Simulation summary

A sheet of In5GaSe6 was studied in HSE06@PBE (remark: doubtful), where its conduction band minimum below the vacuum level equals 3.95 eV. Within PET-OMat-S (machine-learned potential), ordered Hf0.5Ti0.5GeSi (C2, no. 5) (remark: without LO-TO splitting) is found to have a top zone-centre optical mode of 347 1/cm. Within HSE06@PBE, the (11-20) surface of BiLaS3 (P3m1, no. 156) (t_film = 9.2 Å) is found to have a conduction band minimum below the vacuum level of 2.97 eV. Within HSE03, ordered Al0.5In0.25Ga0.25N (Pm, no. 6) is found to have a computed band gap of 2.70 eV. Within MACE-MPA-0 (machine-learned potential), the (11-20) surface of CuPt-ordered InGaP2 (R3m) (8.0 Å film) is found to have a surface energy γ of 0.56 J/m². Within PET-OMat-S (machine-learned potential), Ta at the Zr position in Rh3MoZr2 (R-3m, no. 166) (-1.5% (0001) biaxial strain ({111} of the parent cubic lattice), 1 out of 8 replaced) is found to have a substitution energy E_sub of 0.85 eV. Within PBEsol, the (100) surface of Ca4Bi2O (I4/mmm) (11.8 Å film) is found to have a surface energy γ of 0.93 J/m². Within PBEsol, C at the N position in ordered Ta0.5Nb0.5N (P-6, no. 174) (1 of 18 replaced) is found to have an electronic DOS in a window of about ±0.4 eV centered on the Fermi energy of 0.101 states/eV per atom.